{"compound": "F on N's site with added H near the interface of Al2O3 on GaN(0001)", "system": "0.4 Å into the GaN from interface 1, the Ga face, (0001), of GaN against Al2O3", "method": "TASK", "remark": "one site in one model; one charge is only metastable; includes a wider rearrangement of the stack; the same calculation in HSE06 missed its lab check", "trap energy E_T − E_V for the +1/0 transition, with respect to the GaN valence band [eV]": 3.20}
{"compound": "Ga-site vacancy close to the HfO2/GaN(0001) interface", "system": "GaN (0001) Ga-face against HfO2, interface 1, 6.1 Å into GaN, site bonded to 4 N", "method": "HISS", "remark": "one site in one model; a metastable level in HSE06; a broken-symmetry spin state; the same calculation in HSE06 missed its lab check", "trap energy E_T − E_V for the +1/0 transition, with respect to the GaN valence band [eV]": 1.28}
{"compound": "V_N near the interfaces of Si3N4 on polar-terminated GaN", "system": "1.2 Å into amorphous Si3N4 from interface 1 (Ga face, (0001), of GaN)", "method": "r²SCAN", "remark": "one site in one model; one charge is only metastable; the glass itself may hold the carrier; the same calculation in HSE06 missed its lab check", "trap energy E_T − E_V for the +3/+2 transition, with respect to the GaN valence band [eV]": 0.50, "trap energy E_T − E_V for the +3/+1 transition, with respect to the GaN valence band [eV]": 0.25, "trap energy E_T − E_V for the +2/+1 transition, with respect to the GaN valence band [eV]": -0.01}
{"compound": "Ga vacancy (V_Ga) near the heterojunction of pseudomorphic Al0.25Ga0.75N with GaN(0001)", "system": "1.6 Å into Al0.25Ga0.75N off interface 1, where GaN presents its Ga face (0001) to Al0.25Ga0.75N, 4×N coordination", "method": "HSE06", "remark": "one site in one model; one charge is only metastable; the defect moves or rebonds away from this site; this method missed its lab check", "trap energy E_T − E_V for the +4/+3 transition, with respect to the GaN valence band [eV]": -0.01, "distance below the GaN CBM of the Fermi level at which charge states +4 and +3 have equal formation energy [eV]": 3.22, "trap energy E_T − E_V for the +4/+3 transition, with respect to the Al0.25Ga0.75N valence band [eV]": 0.19, "distance below the Al0.25Ga0.75N CBM of the Fermi level at which charge states +4 and +3 have equal formation energy [eV]": 3.52}
{"compound": "near-interface H interstitial at coherently strained Al0.5Ga0.5N on GaN(0001)", "system": "6.3 Å inside the Al0.5Ga0.5N layer from interface 1, the (0001) Ga-polar face of GaN meeting Al0.5Ga0.5N, binds 1 Ga + 1 N when charged +1 and 1 Al + 2 Ga when charged -1", "method": "HSE06", "remark": "one site in one model; one charge is only metastable; the H stays a proton, with its electrons on the stack's own atoms; its depth differs with its charge; this method missed its lab check", "trap energy E_T − E_V for the +1/0 transition, with respect to the GaN valence band [eV]": 3.78, "distance below the GaN CBM of the Fermi level at which charge states +1 and 0 have equal formation energy [eV]": -0.56, "trap energy E_T − E_V for the +1/0 transition, with respect to the Al0.5Ga0.5N valence band [eV]": 4.00, "distance below the Al0.5Ga0.5N CBM of the Fermi level at which charge states +1 and 0 have equal formation energy [eV]": 0.15}
{"compound": "N_O substitutional defect near the SiO2/GaN interface, polar-face model", "system": "1.2 Å into amorphous SiO2 from interface 2 (N face, (000-1), of GaN), site bonded to 2 Si", "method": "TASK", "remark": "one site in one model; a metastable level in HSE06; includes a wider rearrangement of the stack; not converged with the cell's size; the same calculation in HSE06 missed its lab check", "trap energy E_T − E_V for the +1/0 transition, with respect to the GaN valence band [eV]": 1.82}
{"compound": "an O vacancy near the interface of Al2SiO5 on GaN(0001)", "system": "3.7 Å into the amorphous Al2SiO5 from interface 2, the N face, (000-1), of GaN against Al2SiO5, at a site bonded to 1 Al + 1 Si", "method": "r²SCAN", "remark": "one site in one model; one charge is only metastable; includes a wider rearrangement of the stack; not converged with the cell's size; a lower structure may be missing; the same calculation in HSE06 missed its lab check", "trap energy E_T − E_V for the +2/+1 transition, with respect to the GaN valence band [eV]": 2.99, "trap energy E_T − E_V for the +2/0 transition, with respect to the GaN valence band [eV]": 2.63}